Simulation summary

r2SCAN+U gives CaMnRuO6 [P312] (300 K) an ω at 50% κph accumulation (100 nm grains) of 87 cm-1 and an ω at 90% κph accumulation (100 nm grains) of 209 cm-1.